Calculations on the reaction O-H* + SiH3(NSi2H6) → O-SiH2(NSi2H6)* + H2 (first ligand exchange) on α-cristobalite SiO2(101) with 4.9 single silanols per nm² (1.63 nm² cell) with RPBE//r2SCAN+rVV10 (remark: r2SCAN+rVV10 missed its lab check on barriers) yield an Ea (from the adsorbed state) of 1.68 eV, an ETS relative to the separated reactants of 1.88 eV and a transition-state energy relative to the adsorbed products of 2.34 eV.